{"formula": "Co4Ni2Al3In3 intermetallic", "sg": "I4/mmm, #139", "xc": "BLYP", "remark": "doubtful: it includes the strain energy of another functional's geometry", "mixing energy relative to Co2NiAl3 and Co2NiIn3 in the P4/mmm structure [meV atom⁻¹]": 92.41}